We ran hybrid DFT (HSE06) on MnZnSe2 (space group R-3m) (remark: not the ground state) and found that its volume per atom is 20 Å³ per atom.
When fluorite-type platinum dialuminide (space group Fm-3m) is calculated with rMS-RPBEl (remark: doubtful), the density of electronic states g(E) within roughly 0.4 eV on either side of the Fermi level is 0.342 states/eV per atom.
We ran PET-OMAD-S+D3(BJ) (machine-learned potential) on MgAgCl3 (space group R-3) (+4.5% biaxial strain in the (0001) plane) and found that its volume per atom is 21 Å³ per atom.
When BaSr3S4 (space group Cmmm) is calculated with vdW-DF2, the volume per atom is 30 Å³ per atom.
When VMo2AlC2 (space group P6_3/mmc) (at the lattice parameters of TiMo2AlC2) is calculated with DFT (LDA), the density of electronic states g(E) within roughly 0.4 eV on either side of the Fermi level is 0.664 states/eV per atom.
We ran DFT (r2SCAN) on strontium monoxide (SrO) (space group P6_3/mmc) and found that its C33 is 163.2 GPa, its C44 is 44.63 GPa and its Voigt-Reuss-Hill Poisson ratio ν_VRH is 0.346. Experimentally, SrO (cubic, Fm-3m) has a Poisson's ratio of 0.21 (293 K, polycrystal average from single-crystal data).
When ordered RbCuS0.5Se0.5 (space group Amm2) is calculated with hybrid DFT (HSE06), the calculated lowest direct bandgap is 2.687 eV.
We ran HISS on LaPt3 (space group Pm-3m) and found that its density of electronic states g(E) within roughly 0.2 eV on either side of the Fermi level is 0.450 states/eV per atom.
We ran DFT (r2SCAN) on Li5PSe (space group P4/mmm) (on the lattice of Li5PS) and found that its calculated lowest direct bandgap is 2.548 eV.
We ran DFT (PBEsol) on ordered Mg0.25Cd0.25Zn0.5S (space group I-42m) (uniaxial strain ∥ [110]: +1.5%) (remark: without LO-TO splitting) and found that its top zone-centre optical mode is 365 cm^-1.
When RuCu3Al4 (space group Cmmm) is calculated with DFT (LDA) (remark: doubtful: it includes the strain energy of another functional's geometry), the formation enthalpy is -0.4 eV atom⁻¹.
When Ag3VSe4 (space group P-43m) is calculated with PET-OMat-S (machine-learned potential), the formation enthalpy is -0.4 eV atom⁻¹.
When K2PbF2Cl2 (space group I4/mmm) is calculated with DFT (PBEsol), the bulk elastic modulus is 26 GPa.
When ordered Sn0.6Si0.4 (space group R3m) is calculated with DFT (PBEsol), the formation enthalpy is 0.1 eV atom⁻¹.
When SrAuCuSi2 (space group I-4m2) (uniaxial strain ∥ [001]: -0.8%) is calculated with PET-OMAD-S (machine-learned potential) (remark: without LO-TO splitting), the top zone-centre optical mode is 384 cm^-1.
We ran SevenNet-0 (machine-learned potential) on SrGaB2S2O4 (space group P-1) (remark: doubtful: it relaxed to a cell whose proportions differ from the given one's by over 8%) and found that its speed of sound (shear waves, polycrystal) is 2.936 km s⁻¹ and its θ_D from elastic constants is 400.4 K.